Simulation summary

compound	case	theory	remark	vacuum-level difference ΔE$_{vac}$ between the two sides (absolute value) [eV]
slab model of the monoclinic ZrO$_2$ (-111) surface (P21/c, free-standing, 5 cation layers)	with 3 adsorbed HCl per face in a 44 Å² surface unit cell	LDA on r²SCAN+rVV10 geometries	not checked against measurements; sensitive to the arrangement of H	0.00
a free-standing (112) film of 8 cation layers cut from tetragonal (P42/nmc) HfO2	indexed on a 3.6 × 3.6 × 5.2 Å cell, with 3 NH3 taken up on each face per 36 Å² cell	LDA on r²SCAN+rVV10 geometries	not checked against measurements; the film left that phase as it relaxed, and what it became depends on the search; some molecules are loosely bound and turn easily; sensitive to the arrangement of H	0.00